PbSe (P6₃mc)
functional: HSE
computed band gap Eg: 0.45 eV
measured: PbSe (phase not stated): band gap = 0.27 eV (300 K, at L point)

AgBiZrS₄ (Imma)
functional: r²SCAN
Vzz(Ag): 1.46 ×10²¹ V/m²
asymmetry parameter of the electric field gradient at Ag: 0.90
Vzz(Bi): 8.22 ×10²¹ V/m²
asymmetry parameter of the electric field gradient at Bi: 0.91
Bi quadrupolar coupling magnitude: 83.9 MHz
highest Bi NQR frequency: 13.0 MHz